Computed values

crystal  space group  theory  average electron effective mass [m0]
Cs6ZnSnS6  No. 8  PBEsol+D3(BJ)  0.42